Computed values

rev-vdW-DF2 run on CH2OH adsorbed on the Ir(111) surface with 1.9 preadsorbed acetylacetonate ligands per nm², 1.61 nm² cell, acac: acetylacetonate (remark: this method missed its lab check on clean surfaces; the clean surface's cell may differ in width) finished: change in adsorption energy from the clean surface (positive if weaker) = -0.03 eV